Compound & Space group & Case & Functional & Remark & Result \\
\hline
AlGa$_3$La & I4mm & neutral La-on-Al antisite defect, 25-atom cell, from the pure elements & MACE-MPA-0 (machine-learned potential) & - & ΔE$_f$ 1.5 eV \\
Al$_8$As$_{12}$Ga$_3$In & Cm & - & DFT (PBEsol) & - & calculated electronic band gap 1.3 eV \\
SSc$_2$Si & - & film with its surfaces parallel to the (11$\bar{2}$0) planes, about 7 Å thick ({110} on the underlying cubic axes), with Y for the outermost Sc & DFT (PBEsol) & doubtful & electronic density of states near the Fermi level (within about 0.2 eV) 0.517 states/eV per atom \\
ordered In$_{0.25}$Al$_{0.75}$As$_{0.25}$Sb$_{0.75}$ & Amm2 & neutral As-on-In antisite defect, 32-atom cell & r2SCAN meta-GGA & - & calculated widest DOS gap near the Fermi level E$_F$ 0.644 eV; calculated highest occupied to lowest unoccupied eigenvalue gap 0.644 eV \\
La$_2$Pt$_3$ScSi$_4$ & P$\bar{4}$m2 & neutral Sc-on-Pt antisite defect (5-fold site), 30-atom cell, from the pure elements & mBEEF & doubtful: it includes the strain energy of another functional's geometry & ΔE$_f$ 3.0 eV \\
Nb5Se4 & I4/m & Br substituting for Se, 1 in 12 & DFT (PBEsol) & - & electronic density of states near the Fermi level (within about 0.4 eV) 0.570 states/eV per atom \\
ordered Mg$_{0.25}$Zn$_{0.625}$Cd$_{0.125}$Se & I$\bar{4}$m2 & far pair & HSE06 hybrid DFT & - & a-axis length 8.217 Å; length of lattice vector c 23.34 Å; minimum Cd–Cd separation 7.137 Å \\
Ca$_2$Ni$_3$O$_8$(110) slab & C2/m & 15.0 Å film & r2SCAN meta-GGA & - & ionization potential 5.4 eV \\